When AlZnCu6Sr2 [C2/m, no. 12] is calculated with r2SCAN meta-GGA, the average atomic basin volume of strontium from Bader analysis is 20.1 Å^3, the average atomic basin volume of copper from Bader analysis is 19.3 Å^3, the average atomic basin volume of zinc from Bader analysis is 19.5 Å^3 and the average atomic basin volume of aluminum from Bader analysis is 14.5 Å^3.
We ran r2SCAN meta-GGA on double perovskite ReMgSr2O6 and found that its average atomic basin volume of strontium from Bader analysis is 15.8 Å^3, its average atomic basin volume of magnesium from Bader analysis is 4.4 Å^3, its average atomic basin volume of rhenium from Bader analysis is 9.0 Å^3 and its average atomic basin volume of oxygen from Bader analysis is 12.9 Å^3.
When Cu6La2CaBa3O13 [Cm, no. 8] is calculated with r2SCAN+U, the average atomic basin volume of barium from Bader analysis is 23.4 Å^3, the average atomic basin volume of calcium from Bader analysis is 12.5 Å^3, the average atomic basin volume of lanthanum from Bader analysis is 17.1 Å^3, the average atomic basin volume of copper from Bader analysis is 11.9 Å^3 and the average atomic basin volume of oxygen from Bader analysis is 13.1 Å^3.
When Bi3Pd4Sr2Sb [P-4m2, no. 115] is calculated with r2SCAN+rVV10, the average atomic basin volume of strontium from Bader analysis is 20.4 Å^3, the average atomic basin volume of palladium from Bader analysis is 23.4 Å^3, the average atomic basin volume of bismuth from Bader analysis is 28.3 Å^3 and the average atomic basin volume of antimony from Bader analysis is 27.6 Å^3.
When BiSnIn4 [Pmmn, no. 59] is calculated with r2SCAN meta-GGA, the average atomic basin volume of indium from Bader analysis is 26.3 Å^3, the average atomic basin volume of tin from Bader analysis is 29.2 Å^3 and the average atomic basin volume of bismuth from Bader analysis is 32.9 Å^3.
We ran r2SCAN+rVV10 on C10H8CaF4O6 [C2/c, no. 15] and found that its average atomic basin volume of calcium from Bader analysis is 11.6 Å^3, its average atomic basin volume of hydrogen from Bader analysis is 6.1 Å^3, its average atomic basin volume of carbon from Bader analysis is 8.4 Å^3, its average atomic basin volume of oxygen from Bader analysis is 15.4 Å^3 and its average atomic basin volume of fluorine from Bader analysis is 15.6 Å^3.
When Cs2AgYI6 [Fm-3m] is calculated with r2SCAN+rVV10, the average atomic basin volume of cesium from Bader analysis is 43.2 Å^3, the average atomic basin volume of silver from Bader analysis is 20.0 Å^3, the average atomic basin volume of yttrium from Bader analysis is 15.7 Å^3 and the average atomic basin volume of iodine from Bader analysis is 50.9 Å^3.
When Hf2MnCo2Al5 [P4/mbm] is calculated with r2SCAN meta-GGA, the average atomic basin volume of hafnium from Bader analysis is 14.8 Å^3, the average atomic basin volume of manganese from Bader analysis is 16.1 Å^3, the average atomic basin volume of cobalt from Bader analysis is 23.3 Å^3 and the average atomic basin volume of aluminum from Bader analysis is 11.9 Å^3.
When YRu2Ge2 [I4/mmm] is calculated with r2SCAN meta-GGA, the average atomic basin volume of yttrium from Bader analysis is 15.5 Å^3, the average atomic basin volume of ruthenium from Bader analysis is 19.3 Å^3 and the average atomic basin volume of germanium from Bader analysis is 17.0 Å^3.
We ran r2SCAN meta-GGA on Ca2SiS4 [Ama2] and found that its average atomic basin volume of calcium from Bader analysis is 14.1 Å^3, its average atomic basin volume of silicon from Bader analysis is 5.5 Å^3 and its average atomic basin volume of sulfur from Bader analysis is 31.3 Å^3.
When Ba3NI3 [C2/m, no. 12] is calculated with r2SCAN+rVV10, the average atomic basin volume of barium from Bader analysis is 30.8 Å^3, the average atomic basin volume of nitrogen from Bader analysis is 22.3 Å^3 and the average atomic basin volume of iodine from Bader analysis is 55.3 Å^3.
We ran r2SCAN meta-GGA on YbK2P4O12 [I-4, no. 82] and found that its average atomic basin volume of potassium from Bader analysis is 18.9 Å^3, its average atomic basin volume of ytterbium from Bader analysis is 14.9 Å^3, its average atomic basin volume of phosphorus from Bader analysis is 2.9 Å^3 and its average atomic basin volume of oxygen from Bader analysis is 16.0 Å^3.
We ran r2SCAN+U on NiPbF6 [R-3, no. 148] and found that its average atomic basin volume of lead from Bader analysis is 12.9 Å^3, its average atomic basin volume of nickel from Bader analysis is 8.6 Å^3 and its average atomic basin volume of fluorine from Bader analysis is 14.3 Å^3.
When YKGe2O6 [C2/c, no. 15] is calculated with r2SCAN meta-GGA, the average atomic basin volume of potassium from Bader analysis is 18.0 Å^3, the average atomic basin volume of yttrium from Bader analysis is 12.5 Å^3, the average atomic basin volume of germanium from Bader analysis is 8.0 Å^3 and the average atomic basin volume of oxygen from Bader analysis is 16.2 Å^3.
When Al4Na3KGe4O16 [P2_1, no. 4] is calculated with r2SCAN meta-GGA, the average atomic basin volume of potassium from Bader analysis is 20.5 Å^3, the average atomic basin volume of sodium from Bader analysis is 9.0 Å^3, the average atomic basin volume of aluminum from Bader analysis is 3.5 Å^3, the average atomic basin volume of germanium from Bader analysis is 7.8 Å^3 and the average atomic basin volume of oxygen from Bader analysis is 18.0 Å^3.
When HgPbCa2Cl8 [P2/m, no. 10] is calculated with r2SCAN+rVV10, the average atomic basin volume of calcium from Bader analysis is 13.3 Å^3, the average atomic basin volume of lead from Bader analysis is 24.1 Å^3, the average atomic basin volume of mercury from Bader analysis is 19.8 Å^3 and the average atomic basin volume of chlorine from Bader analysis is 32.7 Å^3.
When AuAg3La4 [P4/mmm, no. 123] is calculated with r2SCAN meta-GGA, the average atomic basin volume of lanthanum from Bader analysis is 24.4 Å^3, the average atomic basin volume of silver from Bader analysis is 30.5 Å^3 and the average atomic basin volume of gold from Bader analysis is 31.6 Å^3.
We ran r2SCAN meta-GGA on Zn2LaSb2 [Cmcm, no. 63] and found that its average atomic basin volume of lanthanum from Bader analysis is 23.4 Å^3, its average atomic basin volume of zinc from Bader analysis is 16.8 Å^3 and its average atomic basin volume of antimony from Bader analysis is 32.5 Å^3.
We ran r2SCAN+U on PuBiCs2O6 [Fm-3m, no. 225] and found that its average atomic basin volume of cesium from Bader analysis is 28.4 Å^3, its average atomic basin volume of bismuth from Bader analysis is 17.7 Å^3, its average atomic basin volume of plutonium from Bader analysis is 13.1 Å^3 and its average atomic basin volume of oxygen from Bader analysis is 14.0 Å^3.
When Al3Pd4La2Ca [P-4m2, no. 115] is calculated with r2SCAN meta-GGA, the average atomic basin volume of calcium from Bader analysis is 13.2 Å^3, the average atomic basin volume of lanthanum from Bader analysis is 23.4 Å^3, the average atomic basin volume of palladium from Bader analysis is 28.5 Å^3 and the average atomic basin volume of aluminum from Bader analysis is 12.8 Å^3.
We ran r2SCAN+rVV10 on C18H6Mn3O12 [P21/c] and found that its average atomic basin volume of manganese from Bader analysis is 10.2 Å^3, its average atomic basin volume of hydrogen from Bader analysis is 5.9 Å^3, its average atomic basin volume of carbon from Bader analysis is 8.1 Å^3 and its average atomic basin volume of oxygen from Bader analysis is 14.3 Å^3.
When MoRb2Br6 [Fm-3m, no. 225] is calculated with r2SCAN+U+rVV10, the average atomic basin volume of rubidium from Bader analysis is 28.3 Å^3, the average atomic basin volume of molybdenum from Bader analysis is 13.6 Å^3 and the average atomic basin volume of bromine from Bader analysis is 35.9 Å^3.
When Pt4SrSi4 [I4/m, no. 87] is calculated with r2SCAN meta-GGA, the average atomic basin volume of strontium from Bader analysis is 19.7 Å^3, the average atomic basin volume of platinum from Bader analysis is 25.2 Å^3 and the average atomic basin volume of silicon from Bader analysis is 10.5 Å^3.
We ran r2SCAN meta-GGA on Ni2Mn3Si [Fd-3m, no. 227] and found that its average atomic basin volume of manganese from Bader analysis is 12.9 Å^3, its average atomic basin volume of nickel from Bader analysis is 12.7 Å^3 and its average atomic basin volume of silicon from Bader analysis is 11.9 Å^3.
We ran r2SCAN meta-GGA on Sc8C3NSe3 [R-3m, no. 166] and found that its average atomic basin volume of scandium from Bader analysis is 11.4 Å^3, its average atomic basin volume of carbon from Bader analysis is 19.9 Å^3, its average atomic basin volume of nitrogen from Bader analysis is 16.3 Å^3 and its average atomic basin volume of selenium from Bader analysis is 27.4 Å^3.
When Ir2TaYSb2 [Pmn2_1, no. 31] is calculated with r2SCAN meta-GGA, the average atomic basin volume of yttrium from Bader analysis is 14.9 Å^3, the average atomic basin volume of tantalum from Bader analysis is 15.2 Å^3, the average atomic basin volume of iridium from Bader analysis is 24.8 Å^3 and the average atomic basin volume of antimony from Bader analysis is 24.6 Å^3.
When Zn3Hf [P6_3/mmc, no. 194] is calculated with r2SCAN meta-GGA, the average atomic basin volume of hafnium from Bader analysis is 14.9 Å^3 and the average atomic basin volume of zinc from Bader analysis is 15.9 Å^3.
When AgCu7 [P4/mmm, no. 123] is calculated with r2SCAN meta-GGA, the average atomic basin volume of copper from Bader analysis is 11.7 Å^3 and the average atomic basin volume of silver from Bader analysis is 15.4 Å^3.
When AuPd7La4 [P-1, no. 2] is calculated with r2SCAN meta-GGA, the average atomic basin volume of lanthanum from Bader analysis is 21.4 Å^3, the average atomic basin volume of palladium from Bader analysis is 21.9 Å^3 and the average atomic basin volume of gold from Bader analysis is 21.8 Å^3.
We ran r2SCAN meta-GGA on In4AgCu [I4/mcm, no. 140] and found that its average atomic basin volume of copper from Bader analysis is 15.4 Å^3, its average atomic basin volume of silver from Bader analysis is 20.8 Å^3 and its average atomic basin volume of indium from Bader analysis is 22.7 Å^3.
When La2HfPt4Ge3 [P-4m2] is calculated with r2SCAN meta-GGA, the average atomic basin volume of lanthanum from Bader analysis is 21.3 Å^3, the average atomic basin volume of hafnium from Bader analysis is 14.7 Å^3, the average atomic basin volume of platinum from Bader analysis is 23.8 Å^3 and the average atomic basin volume of germanium from Bader analysis is 16.4 Å^3.
When orthorhombic sodium perchlorate is calculated with r2SCAN meta-GGA, the average atomic basin volume of sodium from Bader analysis is 8.6 Å^3, the average atomic basin volume of chlorine from Bader analysis is 5.2 Å^3 and the average atomic basin volume of oxygen from Bader analysis is 16.3 Å^3.